DFT results

With rev-vdW-DF2, we obtain for Ba2OsBiO6 (R-3) (+1.5% strain along [1-100], no Poisson relaxation) (remark: not the ground state) a magnetization M of 0.30 μB per atom.

With PBEsol+SOC, we obtain for HfTiMoCo (P4mm) a magnetization M of 0.05 μB per atom.

Calculations on CrPtS2 (R-3m) with MVS yield a magnetization M of 0.48 μB per atom.

Calculations on BaCu2VS4 (I222) with HSE06 yield a magnetization M of 0.12 μB per atom.

Calculations on CaCo3SnGe (P-6m2) (on the lattice of CaRh3SnGe) with HSE06 (remark: doubtful) yield a magnetization M of 1.02 μB per atom.

Calculations on Mo2Co3Ag (P-6m2) with r2SCAN-L yield a magnetization M of 0.51 μB per atom.

Calculations on Na2TiCrS4 (P2/m) with r2SCAN+SOC yield a magnetization M of 0.50 μB per atom.

Calculations on FeCo4Pd (P3m1) (lattice fixed to that of FeCo4Ni) with LAK yield a magnetization M of 1.71 μB per atom.

Calculations on NiCu2Pt (P4/mmm) (on the lattice of NiCu2In) with WC yield a magnetization M of 0.04 μB per atom.

Calculations on Ni4N (tetranickel nitride) (Pm-3m) (+2.4% biaxial strain in (001), no Poisson relaxation) with r2SCAN (remark: doubtful: the cells may be in different spin or electronic states, so their differences needn't come from the stated change) yield a magnetization M of 0.44 μB per atom.

With PBEsol+SOC, we obtain for FeNi2HgN (P4/mmm) a magnetization M of 0.44 μB per atom.

Calculations on Ni8Ga (I4/mmm) with r2SCAN yield a magnetization M of 0.47 μB per atom.